## In-Ga-O in the amorphous phase (In:Ga at. ratio 1:5), Ga atom (with a share of the trapped electrons; neighbours O at 1.84, 1.90 and 1.91 Å; nearest metal Ga at 2.47 Å; 1.73 Å from the defect) at an O vacancy (charge 0; the missing O was bonded to 3 Ga; nearest metals Ga at 1.4 Å, Ga at 1.7 Å, Ga at 2.1 Å, Ga at 3.1 Å and Ga at 3.6 Å)
LAK on r2SCAN geometries results
remark: such values missed their lab check; a learned potential made the glass; the sign means little, as η is near 1
quadrupole interaction constant C_Q of the ⁷¹Ga nucleus: 21.6 MHz
EFG asymmetry parameter η: 0.98